LiRaVF6 (C2)
functional: r2SCAN+U shifted to the HSE06 gap
long-wavelength refractive index: 1.48
electronic part of the relative permittivity (εel): 2.19
n(589 nm): 1.49
optical birefringence (λ → ∞): 0.015
birefringence at 589 nm: 0.016
constringence: 79

Na5Hf2F13 (C2/m)
functional: r2SCAN shifted to the HSE06 gap
long-wavelength refractive index: 1.43
electronic part of the relative permittivity (εel): 2.04
n(589 nm): 1.44
optical birefringence (λ → ∞): 0.009
birefringence at 589 nm: 0.010
constringence: 95

Na3LiCoTeO6 (C2)
functional: r2SCAN+U shifted to the HSE06 gap
long-wavelength refractive index: 1.79
electronic part of the relative permittivity (εel): 3.19
n(589 nm): 1.82
optical birefringence (λ → ∞): 0.055
birefringence at 589 nm: 0.061
constringence: 36

MgV3I8 (C2/m)
functional: r2SCAN+U+rVV10 shifted to the HSE06 gap
long-wavelength refractive index: 2.10
electronic part of the relative permittivity (εel): 4.42
n(589 nm): 2.17
optical birefringence (λ → ∞): 0.065
birefringence at 589 nm: 0.077
constringence: 23

K3NaRe2O9 (P63/mmc)
functional: r2SCAN shifted to the HSE06 gap
long-wavelength refractive index: 1.95
electronic part of the relative permittivity (εel): 3.80
n(589 nm): 2.01
optical birefringence (λ → ∞): 0.054
birefringence at 589 nm: 0.061
constringence: 21

NaCa2ScBr8 (P2/m)
functional: r2SCAN+rVV10 shifted to the HSE06 gap
long-wavelength refractive index: 1.83
electronic part of the relative permittivity (εel): 3.34
n(589 nm): 1.87
optical birefringence (λ → ∞): 0.030
birefringence at 589 nm: 0.034
constringence: 25

K2CuBr4 (P4/mmm)
functional: r2SCAN+rVV10 shifted to the HSE06 gap
long-wavelength refractive index: 1.84
electronic part of the relative permittivity (εel): 3.38
n(589 nm): 2.29
optical birefringence (λ → ∞): 0.325
birefringence at 589 nm: 0.903
threshold energy for direct absorption of 1 per micrometer: 2.24 eV

Sr4HgSn2 (R-3m)
functional: r2SCAN shifted to the HSE06 gap
long-wavelength refractive index: 4.20
electronic part of the relative permittivity (εel): 17.6
n(589 nm): 3.33
optical birefringence (λ → ∞): 0.083
birefringence at 589 nm: 0.123
threshold energy for direct absorption of 1 per micrometer: 0.99 eV

zinc fluoride (Pbcn)
functional: r2SCAN shifted to the HSE06 gap
long-wavelength refractive index: 1.51
electronic part of the relative permittivity (εel): 2.28
n(589 nm): 1.52
optical birefringence (λ → ∞): 0.013
birefringence at 589 nm: 0.013
constringence: 87
observed: ZnF2 (rutile, P42/mnm): refractive index 1.497 (single crystal)

CsCdHfF7 (Cmcm)
functional: r2SCAN shifted to the HSE06 gap
long-wavelength refractive index: 1.52
electronic part of the relative permittivity (εel): 2.30
n(589 nm): 1.52
optical birefringence (λ → ∞): 0.008
birefringence at 589 nm: 0.009
constringence: 86

BaAg2SiTe3S (Cm)
functional: r2SCAN+rVV10 shifted to the HSE06 gap
long-wavelength refractive index: 2.72
electronic part of the relative permittivity (εel): 7.42
n(589 nm): 3.08
optical birefringence (λ → ∞): 0.254
birefringence at 589 nm: 0.369
threshold energy for direct absorption of 1 per micrometer: 2.26 eV

TlCdIBr2 (P21/m)
functional: r2SCAN+rVV10 shifted to the HSE06 gap
long-wavelength refractive index: 2.12
electronic part of the relative permittivity (εel): 4.50
n(589 nm): 2.22
optical birefringence (λ → ∞): 0.060
birefringence at 589 nm: 0.072
constringence: 16